Q: What does DFT-HSE06 give for Co substituting for Rh (site 4 of 4) in W2Rh9Zn in P4/mmm (5.56% Co)?
A: The density of electronic states g(E) within roughly 0.4 eV on either side of the Fermi level is 0.480 states/eV per atom.

Q: What does DFT (LDA) give for the point defect Se_Ag in stannite-type silver zinc tin sulfide (1 in 10) (remark: doubtful)?
A: The net spin magnetization integrated over the cell is 0.470 Bohr magnetons and the maximum atom-resolved spin moment is 0.104 Bohr magnetons.

Task: estimate the DFT-r2SCAN result for Al₄Si₂SeS in I4̄, #82.
Answer: enthalpy of formation -0.4 eV/atom

Task: estimate the mBEEF result for potassium hydrosulfide(112̄0) surface in R3m, #160 (7.4 Å film).
Answer: E_vac − E_VBM 5.1 eV

Task: estimate the DFT-PBEsol result for the (010) surface of CuPdBiSe3 in P212121 (7.9 Å film).
Answer: CBM depth below vacuum 5.1 eV

Q: What does r2SCAN+rVV10 give for an ultrathin sheet of MnPtSe₄ in C2/m, #12 (2 layers) (remark: not the ground state)?
A: The maximum atom-resolved spin moment is 3.369 Bohr magnetons.

Task: estimate the DFT-r2SCAN result for Hf₂TiN(010) surface in Immm, #71 (8.1 Å film).
Answer: surface energy per unit area 2.0 J m⁻²

Q: What does DFT-r2SCAN give for CaAgAl₃ in I4mm, #107?
A: The density of electronic states g(E) within roughly 0.4 eV on either side of the Fermi level is 0.337 states/eV per atom.

Task: estimate the DFT-PBEsol result for Mg₆VZnO₈ in P4/mmm, #123.
Answer: density of electronic states g(E) within roughly 0.4 eV on either side of the Fermi level 0.093 states/eV per atom, electron spin polarization in an energy window around E_F 88.86 % and maximum atom-resolved spin moment 2.263 Bohr magnetons

Q: What does HSE12 give for the (100) surface of Ba2Au5Ga in I4mm (9.8 Å film)?
A: The computed band gap is 0.0 eV.

Task: estimate the OFR2 result for Ba₂MoO₄(001) surface in I4/mmm, #139 (13.5 Å film).
Answer: E_vac − E_F 1.3 eV

Task: estimate the HSEsol result for the point defect Er_Mg in magnesium cyanamide in R3̄m, #166 (1 in 16).
Answer: computed highest occupied to lowest unoccupied eigenvalue gap 0.959 eV, net spin magnetization integrated over the cell 2 Bohr magnetons and maximum atom-resolved spin moment 2.072 Bohr magnetons